Simulation summary

1. ferroelectric orthorhombic hafnium oxide, F-Ti pair (FO–TiHf), charge +2, spin 1/2, on the O site with 3 Hf at a mean 2.10 Å, about C1 symmetry, nucleus: Hf with 7 O at 2.02 to 2.33 Å, 2.33 Å from the atom with the most spin: HSE06 (remark: hardly checked against measurements for such a metal; the electron may be partly the host's own; the isotropic part lacks core polarization) isotropic hyperfine coupling constant of ¹⁷⁷Hf -7.10 MHz, ¹⁷⁷Hf anisotropic hyperfine parameter b (A∥ = a + 2b) 0.35 MHz